Computed values

When interstitial O near the interface of amorphous SiO2 on amorphous InGaZnO4 (5.7 Å into the amorphous InGaZnO4 from interface 1, bonded to 1 In + 1 O + 1 Zn at charge +2, bonded to 2 Ga + 1 In + 1 Zn at charge -2) is calculated with TASK (remark: one site in one model; the glass itself may hold the carrier; the defect moves or rebonds away from this site; not converged with the cell's size; an unsure charge correction; its depth differs with its charge; the same calculation in HSE06 missed its lab check), the thermodynamic charge-state transition energy (+2/0) measured from the valence band top of amorphous InGaZnO<sub>4</sub> is 0.25 eV.

We ran HISS on N_O point defect close to the interface of amorphous Al<sub>2</sub>O<sub>3</sub> on amorphous InGaZnO<sub>4</sub> (0.4 Å into the amorphous Al2O3 from interface 2, at a site bonded to 2 Al + 2 In) (remark: one site in one model; a metastable level in HSE06; the same calculation in HSE06 missed its lab check) and found that its thermodynamic charge-state transition energy (0/-1) measured from the valence band top of amorphous InGaZnO<sub>4</sub> is 2.33 eV.